| compound | symmetry | case | functional | remark | result |
|---|---|---|---|---|---|
| tetragonal Zn₃MgS₄ | I4̄2m | Sb substituting for S, 1 in 16 | PBEsol | doubtful | substitutional energy 3.25 eV |
| tetragonal Ga₄La₃Cl | I4/mcm | S substituting for Cl, 1 in 4 | PBEsol | - | substitutional energy -0.60 eV |
| VW2MoSi8 | P4/mmm | - | r²SCAN | - | lattice parameter a 3.186 Å; lattice parameter c 15.60 Å |
| tetragonal SnMg₂SiAs₄ | I4̄ | - | PBEsol | - | cell volume per atom 25.4 Å³ per atom |
| Z-phase CrNbN | - | (1 1 0) slab, 6.4 Å film | PET-OMat-S (machine-learned potential) | - | surface energy per unit area 1.64 J/m2 |
| tetragonal RhMnBaP₂ | I4̄m2 | - | OFR2 | - | electronic DOS in a window of about ±0.4 eV centered on the Fermi energy 0.592 states/eV per atom |
| tetragonal MnGe₂ | I4/mcm | - | MS0 | - | calculated Eg 0.00 eV |
| rhombohedral Ge₂BiGaTe₅ | R3m | - | LDA | - | stiffness matrix element C33 50.98 GPa; stiffness matrix element C44 11.69 GPa; Poisson's ratio (Hill) 0.335 |
| tetragonal AuPdSrSi₂ | I4̄m2 | (1 0 0) slab, 4.3 Å film | GAM | doubtful: it includes the strain energy of another functional's geometry | surface energy per unit area 0.76 J/m2 |
| hexagonal Ca₃Sr₃As₄P₂ | P6̄2m | neutral P vacancy, 36-atom cell | r²SCAN | - | net spin magnetization integrated over the cell 1 μB; highest spin moment of any atom 0.096 μB |
| TiSe₂ | - | film with its surfaces parallel to the (001) planes, about 8 Å thick | r²SCAN | - | WF 5.55 eV |
| WMo2S3Te3 | Cm | sheet, 1 layer | HSE06+D3(BJ) | doubtful: it includes the strain energy of another functional's geometry | E_form -0.40 eV atom⁻¹ |